Calculated properties

With PBEsol, we obtain for the band of the Hf-Cl stretch of Cl bonded to Hf (one mode per cell) at the reacting site after the step O-HfCl3* + H2 → O-HfHCl2* + HCl (earlier: HfCl4 binds at O-H and loses Cl as HCl) on alpha-cristobalite SiO2 (101) surface carrying 4.9 × 10¹⁴ single silanols/cm² (1.6 nm² surface cell) (remark: not checked against measurements; the product may have lower forms; rough, from few k-points) an IR intensity per cell summed over both in-plane directions of 28 km/mol.
With PBEsol, we obtain for the band of the Si-H stretch of SiH bonded to three Si (mixed with the antisymmetric Ge-H stretch of GeH3 bonded to Si; one mode per cell) at the reacting site after the step GeH4(g) → GeH3* + H* (at an adatom and the nearest rest atom (bare Si and bare Si)) on clean Si(111)(2×2) with adatoms (1.5 nm² surface cell) (remark: not checked against measurements; the product may have lower forms) an IR band intensity per simulation cell (electric field along the surface normal) of 5.1 km/mol.